Simulation summary

dissociation of adsorbed (CH3)3CNH2 into CH3C(CH2)(CH3)NH2* and H* on Ru(0001) carrying 0.6 p-cymene per nm², 1.59 nm² cell, cymene: p-cymene by r2SCAN+rVV10//rev-vdW-DF2 (remark: the same calculation in rev-vdW-DF2 missed its lab check on clean surfaces' barriers; the clean surface's cell may differ in width) => difference in gas-referenced transition-state energy between the covered and clean surfaces (covered − clean) 0.31 eV